tungsten(IV) oxide, 2D slab, 2L, θ = 180°, O atop O; rev-vdW-DF2; calculated smallest direct gap 1.738 eV
AlInCdS$_{4}$, 2D slab, two monolayers in the same orientation, sulfur above sulfur; RPBE+D3; calculated smallest direct gap 1.043 eV
GaInSe$_{2}$, 2D slab; r²SCAN+D3(BJ); calculated smallest direct gap 2.071 eV
BeSiCS, 2D slab, parallel-stacked bilayer, S on top of Be; HSE06@PBE; calculated smallest direct gap 2.477 eV